First-principles data

[HSE06 hybrid DFT] CsScPuBr6 (C2): calculated bandgap energy = 0.85 eV
[HSE06 hybrid DFT] CrSSe (P6̄m2): calculated bandgap energy = 0.22 eV